amorphous Al2O3 with 7.2 OH/nm², full inhibitor layer of 1,3-dimethylimidazol-2-ylidene (bound by IMe → IMe*), 1.11 nm² cell, 0.9 molecules per nm² / r2SCAN+rVV10 (remark: one more molecule would fit; one patch of a glass that a learned potential made; the slab has a lower form) / mean C-Al bond length to the surface: 2.08 Å / Bader charge of the largest adsorbed moiety of a molecule, averaged over the molecules: 0.04 e / change in cell dipole moment relative to the uninhibited surface, positive with the positive end outward: 0.84 e Å